{"compound": "tetragonal PdAuAl4", "space_group": "No. 123", "method": "r2SCAN", "width of the clear window above the lowest plasmon [eV]": 0.00, "width of the hyperbolic range of photon energy [eV]": 0.00, "chroma C*": 60, "lightness L*": 89, "redness a*": -2, "yellowness b*": 60}
{"compound": "tetragonal RbBaBiBr2", "space_group": "No. 129", "method": "r2SCAN", "width of the clear window above the lowest plasmon [eV]": 0.18, "width of the hyperbolic range of photon energy [eV]": 1.82, "chroma C*": 47, "lightness L*": 54, "redness a*": 43, "yellowness b*": 19}
{"compound": "BaAu2", "space_group": "P6/mmm", "method": "r2SCAN", "width of the clear window above the lowest plasmon [eV]": 0.00, "width of the hyperbolic range of photon energy [eV]": 0.00, "least plasma energy over polarisations [eV]": 3.20}
{"compound": "NaSn2As2", "space_group": "R-3m", "method": "r2SCAN", "width of the clear window above the lowest plasmon [eV]": 0.16, "width of the hyperbolic range of photon energy [eV]": 0.07, "chroma C*": 2, "lightness L*": 70, "redness a*": -2, "yellowness b*": 1}
{"compound": "ZrRu2Zn", "space_group": "Fm-3m", "method": "r2SCAN", "width of the clear window above the lowest plasmon [eV]": 0.00, "width of the hyperbolic range of photon energy [eV]": 0.00, "chroma C*": 7, "lightness L*": 74, "redness a*": -2, "yellowness b*": 7}
{"compound": "tetragonal NaCaBe2As4", "space_group": "No. 99", "method": "r²SCAN+rVV10", "width of the clear window above the lowest plasmon [eV]": 0.00, "width of the hyperbolic range of photon energy [eV]": 1.14, "chroma C*": 35, "lightness L*": 79, "redness a*": -5, "yellowness b*": 34}
{"compound": "orthorhombic Na2InSn", "space_group": "No. 47", "method": "r²SCAN+rVV10", "width of the clear window above the lowest plasmon [eV]": 0.00, "width of the hyperbolic range of photon energy [eV]": 0.77, "chroma C*": 7, "lightness L*": 85, "redness a*": 1, "yellowness b*": -7}
{"compound": "hexagonal CaAu3P2", "space_group": "No. 194", "method": "r²SCAN+rVV10", "width of the clear window above the lowest plasmon [eV]": 0.00, "width of the hyperbolic range of photon energy [eV]": 0.37, "chroma C*": 13, "lightness L*": 62, "redness a*": -8, "yellowness b*": -11}
{"compound": "rhombohedral YBF", "space_group": "No. 166", "method": "r²SCAN+rVV10", "width of the clear window above the lowest plasmon [eV]": 0.26, "width of the hyperbolic range of photon energy [eV]": 0.14, "chroma C*": 7, "lightness L*": 61, "redness a*": -2, "yellowness b*": -7}
{"compound": "orthorhombic LuGeTe4", "space_group": "No. 63", "method": "r²SCAN+D4", "width of the clear window above the lowest plasmon [eV]": 0.00, "width of the hyperbolic range of photon energy [eV]": 1.84, "chroma C*": 18, "lightness L*": 60, "redness a*": 18, "yellowness b*": 1}
{"compound": "Mg3Pd3Sn2Ge", "space_group": "Imm2", "method": "r2SCAN", "width of the clear window above the lowest plasmon [eV]": 0.00, "width of the hyperbolic range of photon energy [eV]": 0.00, "chroma C*": 52, "lightness L*": 93, "redness a*": -13, "yellowness b*": 50}
{"compound": "tetragonal MgIn2Te3", "space_group": "No. 139", "method": "r²SCAN+rVV10", "width of the clear window above the lowest plasmon [eV]": 0.08, "width of the hyperbolic range of photon energy [eV]": 0.60, "chroma C*": 4, "lightness L*": 71, "redness a*": -4, "yellowness b*": -1}
{"compound": "Rb2PdH3", "space_group": "Immm", "method": "r²SCAN+rVV10", "width of the clear window above the lowest plasmon [eV]": 0.85, "width of the hyperbolic range of photon energy [eV]": 1.81, "chroma C*": 1, "lightness L*": 60, "redness a*": -1, "yellowness b*": 1}
{"compound": "monoclinic Sr5Au4", "space_group": "No. 14", "method": "r2SCAN", "width of the clear window above the lowest plasmon [eV]": 0.00, "width of the hyperbolic range of photon energy [eV]": 0.00, "chroma C*": 20, "lightness L*": 87, "redness a*": -8, "yellowness b*": 18}
{"compound": "tetragonal Th2Te5", "space_group": "No. 139", "method": "r²SCAN+rVV10", "width of the clear window above the lowest plasmon [eV]": 0.00, "width of the hyperbolic range of photon energy [eV]": 1.06, "chroma C*": 6, "lightness L*": 72, "redness a*": -5, "yellowness b*": 2}
{"compound": "tetragonal LiInI", "space_group": "No. 139", "method": "r²SCAN+rVV10", "width of the clear window above the lowest plasmon [eV]": 0.00, "width of the hyperbolic range of photon energy [eV]": 1.15, "chroma C*": 1, "lightness L*": 82, "redness a*": 1, "yellowness b*": 0.00}
{"compound": "trigonal Cs2PtAu", "space_group": "No. 164", "method": "r²SCAN+rVV10", "width of the clear window above the lowest plasmon [eV]": 0.00, "width of the hyperbolic range of photon energy [eV]": 1.94, "chroma C*": 10, "lightness L*": 64, "redness a*": 6, "yellowness b*": 8}
{"compound": "orthorhombic CsTlI3", "space_group": "No. 63", "method": "r²SCAN+rVV10", "width of the clear window above the lowest plasmon [eV]": 0.02, "width of the hyperbolic range of photon energy [eV]": 0.36, "chroma C*": 13, "lightness L*": 52, "redness a*": 4, "yellowness b*": 12}
{"compound": "3R-CaSi2", "space_group": "R-3m", "method": "r²SCAN+rVV10", "width of the clear window above the lowest plasmon [eV]": 0.09, "width of the hyperbolic range of photon energy [eV]": 0.08, "chroma C*": 5, "lightness L*": 71, "redness a*": -1, "yellowness b*": -5}
{"compound": "cubic BaOsO3", "space_group": "No. 221", "method": "r2SCAN", "width of the clear window above the lowest plasmon [eV]": 1.80, "width of the hyperbolic range of photon energy [eV]": 0.58, "chroma C*": 28, "lightness L*": 53, "redness a*": 13, "yellowness b*": 25}
{"compound": "orthorhombic CaMgAu", "space_group": "No. 62", "method": "r2SCAN", "width of the clear window above the lowest plasmon [eV]": 0.00, "width of the hyperbolic range of photon energy [eV]": 0.00, "chroma C*": 1, "lightness L*": 88, "redness a*": -1, "yellowness b*": 0.00}
{"compound": "tetragonal IrI4F2", "space_group": "No. 139", "method": "r2SCAN", "width of the clear window above the lowest plasmon [eV]": 1.05, "width of the hyperbolic range of photon energy [eV]": 1.73, "chroma C*": 2, "lightness L*": 72, "redness a*": -1, "yellowness b*": -2}
{"compound": "hexagonal CaTaN2", "space_group": "No. 194", "method": "r2SCAN", "width of the clear window above the lowest plasmon [eV]": 0.00, "width of the hyperbolic range of photon energy [eV]": 0.44, "chroma C*": 12, "lightness L*": 54, "redness a*": 7, "yellowness b*": -9}
{"compound": "LiSc2O3", "space_group": "I41/amd", "method": "r2SCAN", "width of the clear window above the lowest plasmon [eV]": 3.15, "width of the hyperbolic range of photon energy [eV]": 0.00, "chroma C*": 71, "lightness L*": 72, "redness a*": 5, "yellowness b*": 71}
{"compound": "orthorhombic CuSeS", "space_group": "No. 29", "method": "r2SCAN", "width of the clear window above the lowest plasmon [eV]": 0.00, "width of the hyperbolic range of photon energy [eV]": 0.00, "chroma C*": 21, "lightness L*": 56, "redness a*": -10, "yellowness b*": -18}
{"compound": "SrHgI", "space_group": "P4/nmm", "method": "r²SCAN+rVV10", "width of the clear window above the lowest plasmon [eV]": 0.00, "width of the hyperbolic range of photon energy [eV]": 1.00, "chroma C*": 8, "lightness L*": 66, "redness a*": -6, "yellowness b*": -4}
{"compound": "orthorhombic NaTa2O5", "space_group": "No. 65", "method": "r²SCAN+rVV10", "width of the clear window above the lowest plasmon [eV]": 2.09, "width of the hyperbolic range of photon energy [eV]": 0.96, "chroma C*": 43, "lightness L*": 59, "redness a*": 10, "yellowness b*": 42}
{"compound": "monoclinic ZrBrClF", "space_group": "No. 11", "method": "r2SCAN", "width of the clear window above the lowest plasmon [eV]": 2.17, "width of the hyperbolic range of photon energy [eV]": 2.15, "chroma C*": 47, "lightness L*": 63, "redness a*": -7, "yellowness b*": 46}
{"compound": "orthorhombic Na4SnSb3", "space_group": "No. 25", "method": "r²SCAN+rVV10", "width of the clear window above the lowest plasmon [eV]": 1.59, "width of the hyperbolic range of photon energy [eV]": 1.26, "chroma C*": 2, "lightness L*": 80, "redness a*": -2, "yellowness b*": 1}
{"compound": "tetragonal KCu2Se2", "space_group": "No. 139", "method": "r²SCAN+rVV10", "width of the clear window above the lowest plasmon [eV]": 0.43, "width of the hyperbolic range of photon energy [eV]": 0.42, "chroma C*": 18, "redness a*": -15, "yellowness b*": 10, "least plasma energy over polarisations [eV]": 1.24}
{"compound": "orthorhombic Zr2Se3", "space_group": "No. 71", "method": "r²SCAN+D4", "width of the clear window above the lowest plasmon [eV]": 0.00, "width of the hyperbolic range of photon energy [eV]": 0.00, "chroma C*": 16, "lightness L*": 54, "redness a*": 4, "yellowness b*": -15}
{"compound": "double perovskite Ba2LuIrO6", "method": "r2SCAN", "width of the clear window above the lowest plasmon [eV]": 1.13, "width of the hyperbolic range of photon energy [eV]": 0.00, "chroma C*": 10, "lightness L*": 54, "redness a*": -10, "yellowness b*": -2}